Computed values

Within SCAN+rVV10, rhombohedral Ag<sub>2</sub>Hg<sub>6</sub>BiSbO<sub>12</sub> (space group R-3, no. 148) (remark: doubtful: the cell and its end members may not have kept one structure) is found to have an alloy formation enthalpy from the R-3c parent compounds AgHg<sub>3</sub>SbO<sub>6</sub> and AgHg<sub>3</sub>BiO<sub>6</sub> of 1.228 meV per atom.